First-principles data

formula	space group	case	method	remark	result
α-quartz SiO₂	-	bismuth-on-silicon substitution (Bi_Si)	DD-RSH-CAM	-	E(1+/0) - E_VBM 4.01 eV; E_CBM - E(1+/0) 6.94 eV; E(0/1-) - E_VBM 5.47 eV; E_CBM - E(0/1-) 5.47 eV
AgCuCdGeSe₄	I-4	lithium-on-cadmium substitution (Li_Cd)	r²SCAN+rVV10 with HSE06 band edges	-	E(0/1-) - E_VBM 0.05 eV; E_CBM - E(0/1-) 0.76 eV
2H-MoS₂	-	sulfur vacancy (V_S)	r²SCAN+rVV10 with HSE06 band edges	-	E(0/1-) - E_VBM 0.96 eV; E_CBM - E(0/1-) 0.51 eV
Mg2VN3	Cmc21	Mo on V's site	r²SCAN with HSE06 band edges	further charges may be stable	E(1+/0) - E_VBM 2.42 eV; E_CBM - E(1+/0) 0.63 eV
Sr₅Ti₂N₆	C2/c	cobalt-on-titanium substitution (Co_Ti)	r²SCAN with HSE06 band edges	further charges may be stable	E(2+/1+) - E_VBM 0.46 eV; E_CBM - E(2+/1+) 2.13 eV; E(1+/0) - E_VBM 0.90 eV; E_CBM - E(1+/0) 1.69 eV; E(0/1-) - E_VBM 1.55 eV; E_CBM - E(0/1-) 1.04 eV
SrGa2O4	P21/c	O vacancy, site 4e at 0.45 0.14 0.47	DD-RSH-CAM	further charges may be stable	E(2+/0) - E_VBM 3.87 eV; E_CBM - E(2+/0) 2.74 eV
CdI2-type NiO₂	-	chlorine-on-oxygen substitution (Cl_O)	hybrid DFT (HSE06)	-	E(1+/0) - E_VBM 1.16 eV; E_CBM - E(1+/0) 1.32 eV; E(0/1-) - E_VBM 2.07 eV; E_CBM - E(0/1-) 0.42 eV
BaBPO₅	P3₂21	germanium-on-boron substitution (Ge_B)	r²SCAN with HSE06 band edges	further charges may be stable	E(1+/1-) - E_VBM 3.63 eV; E_CBM - E(1+/1-) 3.90 eV